Within r2SCAN+rVV10, monoclinic PaTbSr2S6 (space group No. 14) is found to have a splitting of the top two valence bands of 0.00 eV.
orthorhombic C8H5F6NO4S2 (space group No. 43) was studied in r2SCAN+rVV10, where its splitting of the top two valence bands equals 0.00 eV.
monoclinic Ti6Sr2O11N2 (space group No. 8) was studied in r2SCAN meta-GGA, where its splitting of the top two valence bands equals 0.36 eV.
monoclinic ZrRb2Cl2F4 (space group No. 12) was studied in r2SCAN meta-GGA, where its splitting of the top two valence bands equals 0.00 eV.
Within r2SCAN+rVV10, monoclinic AuKBrCl2 (space group No. 12) is found to have a splitting of the top two valence bands of 0.00 eV.
TmHBrCl (space group P63mc) was studied in r2SCAN+rVV10, where its splitting of the top two valence bands equals 0.19 eV.
monoclinic LaTl5S4 (space group No. 12) was studied in r2SCAN+rVV10, where its splitting of the top two valence bands equals 0.50 eV.
Within r2SCAN meta-GGA, trigonal ZnSrAsO (space group No. 164) is found to have a splitting of the top two valence bands of 0.00 eV.
Within r2SCAN+rVV10, orthorhombic ZnN2H6Cl2 (space group No. 46) is found to have a splitting of the top two valence bands of 0.15 eV.
Within r2SCAN+rVV10, triclinic RbCsGeOSe2 (space group No. 2) is found to have a splitting of the top two valence bands of 0.00 eV.
Within r2SCAN meta-GGA, cubic BiAgFr2F6 (space group No. 225) is found to have a splitting of the top two valence bands of 0.50 eV.
Ba2ZnGe2OS6 (space group P-421m) was studied in r2SCAN meta-GGA, where its splitting of the top two valence bands equals 0.00 eV.
orthorhombic CuLaBaTe3 (space group No. 62) was studied in r2SCAN+rVV10, where its splitting of the top two valence bands equals 0.00 eV.
Within r2SCAN+rVV10, KSrBiCl6 (space group P-31c) is found to have a splitting of the top two valence bands of 0.00 eV.
monoclinic ordered BeBr0.5Cl1.5 (space group No. 8) was studied in r2SCAN+rVV10, where its splitting of the top two valence bands equals 0.38 eV.
tetragonal In2BaTe4 (space group No. 97) was studied in r2SCAN+rVV10, where its splitting of the top two valence bands equals 0.01 eV.
cubic Mg4B6O12Se (space group No. 217) was studied in r2SCAN meta-GGA, where its splitting of the top two valence bands equals 0.00 eV.
Within r2SCAN+rVV10, monoclinic C8H16N4S2 (space group No. 15) is found to have a splitting of the top two valence bands of 0.00 eV.
trigonal Mo3WTe6Se2 (space group No. 156) was studied in r2SCAN+rVV10, where its splitting of the top two valence bands equals 0.10 eV.
Within r2SCAN meta-GGA, zircon-type dysprosium arsenate is found to have a splitting of the top two valence bands of 0.01 eV.
orthorhombic Cs2CN2 (space group No. 71) was studied in r2SCAN+rVV10, where its splitting of the top two valence bands equals 0.39 eV.
Within r2SCAN meta-GGA, monoclinic CuNa2SbS3 (space group No. 14) is found to have a splitting of the top two valence bands of 0.00 eV.
Within r2SCAN meta-GGA, Ge3(PO4)F3 (space group P1) is found to have a splitting of the top two valence bands of 0.34 eV.
Within r2SCAN meta-GGA, tetragonal ScAgRa2O4 (space group No. 123) is found to have a splitting of the top two valence bands of 0.00 eV.
Within r2SCAN meta-GGA, monoclinic TiBaGe2O7 (space group No. 5) is found to have a splitting of the top two valence bands of 0.12 eV.
orthorhombic TiSi2O6 (space group No. 61) was studied in r2SCAN meta-GGA, where its splitting of the top two valence bands equals 0.00 eV.
orthorhombic C6H8Cl2F3N3 (space group No. 63) was studied in r2SCAN+rVV10, where its splitting of the top two valence bands equals 0.95 eV.
Within r2SCAN+rVV10, tetragonal CdTl2GeSe4 (space group No. 121) is found to have a splitting of the top two valence bands of 0.81 eV.
monoclinic C11H8FN3O (space group No. 7) was studied in r2SCAN+rVV10, where its splitting of the top two valence bands equals 0.00 eV.
La2Mg3SiP6 (space group Pnma) was studied in r2SCAN meta-GGA, where its splitting of the top two valence bands equals 0.00 eV.
Cs2Ga2As2O7 (space group Imm2) was studied in r2SCAN meta-GGA, where its splitting of the top two valence bands equals 0.28 eV.
tetragonal PaBaKO4 (space group No. 107) was studied in r2SCAN meta-GGA, where its splitting of the top two valence bands equals 0.19 eV.